Computed values

Within transition-state theory on optB88-vdW//r2SCAN+rVV10, the reaction Ru(chd)(CO)3 → Ru(chd)(CO)2* + CO* (Ru(chd)(CO)3 = tricarbonyl(1,3-cyclohexadiene)ruthenium) at a full inhibitor layer of butanal (bound by butanal → C4H7O* + ½ H2; 5.6 per nm²) on clean (100)-oriented TiN surface (1.78 nm² cell, gas at 10 Pa) (remark: not checked against measurements; a structure isn't fully relaxed; from a constrained structure, not a true saddle; its electronic state is in doubt; with estimated vibrations) is found to have a log10 of the rate constant from the adsorbed state in s⁻¹ at 250 °C of -39.9.

the hcp Ru(0001) / about 10 Å of melt-quenched TiN / hcp Ru(0001) junction (the lowest in energy of 3 small samples, listed from the bottom up, close-packed rows parallel) was studied in DFT-r2SCAN (remark: a learned potential made the glass), where its q_Bader(N), interlayer average equals -1.64 e and its q_Bader(Ti), interlayer average equals 1.77 e.